Calculated properties

Q: What does HISS give for rhombohedral CoNi (No. 166)?
A: The density of states within about 0.2 eV of the Fermi level is 0.107 states/eV per atom, the spin polarisation near the Fermi level is 100 % and the largest spin moment on one atom is 1.817 μB.
In experiments on CoNi (Fm-3m), the ordered moment is 1.8 μB (for Co, neutron diffraction).

Task: estimate the r²SCAN result for rhombohedral Sr2FeCuO6 (No. 148) (remark: doubtful).
Answer: energy of formation -1.92 eV/atom